RhFe₃ in Fm-3m, #225, transition: Curie by GGA-PBE => energy of the spin-disordered state relative to the magnetically ordered state 199 meV per spin, local magnetic moment size in the magnetically disordered state relative to the ordered state 90 %, P(spin-disordered) − P(spin-ordered) -3.0 GPa
AgNaTe in F-43m, #216 by HSEsol => magnetization M 0.00 μB/atom
Ni₃Te₄ in C2/m, #12 by r²SCAN => D_calc 7.99 g/cc, energy relative to the most stable decomposition products 31 meV/atom, crystal binding energy relative to isolated atoms 3.48 eV/atom, electronic DOS g(E_F) 0.54 per eV per atom
ZrFe₃Sr₄O₁₂ in R-3, #148 by r2SCAN+U => ΔH_f -2.57 eV/atom